First-principles data

Calculations on triclinic Mg2Zn2S3Se [P1] (Cm chemical order, 50% hetero-pairs) with PBEsol (remark: doubtful: it includes the strain energy of another functional's geometry) yield a configurational energy relative to the ordered Cm structure containing 58% unlike pairs of -0.393 meV atom⁻¹.

With PBEsol, we obtain for TaNb2N3 [C2/m] (at 15 GPa) a V/N of 10.1 A^3/atom.

Calculations on monoclinic Ir2PtPdSi4 [Pm] with PBE yield a density of electronic states g(E) within roughly 0.2 eV on either side of the Fermi level of 0.144 states/eV per atom.

With PET-OMat-S (machine-learned potential), we obtain for orthorhombic WMoO5 [Amm2] a Hill-averaged shear modulus G_H of 76.86 GPa and a Hill Young's modulus E_H of 201.2 GPa.

With r2SCAN, we obtain for Ge3Si [R3m] a formation enthalpy of 0.01 eV per atom.

With PBEsol, we obtain for Ta3Sn [Pm-3n] a mass per unit volume of 15.08 g/cm^3, a ⟨d_NN⟩ of 2.709 Å, an a-axis length of 5.262 Å and an avg. NN distance at the Sn site (12 neighbors) of 2.942 Å. In the lab, it shows a = 5.277 Å (A15, low state of order).

With PET-MAD-S 1.6 (machine-learned potential), we obtain for orthorhombic PbSe (lead monoselenide) [Cmcm] (remark: doubtful: it includes the strain energy of another functional's geometry) a relative energy (rocksalt phase = 0) of 39.97 meV atom⁻¹.

Calculations on γ-copper monobromide [F-43m] with GFN1-xTB (tight binding) yield a bulk modulus K of 51 GPa. As measured, it has a bulk modulus of 38.7 GPa.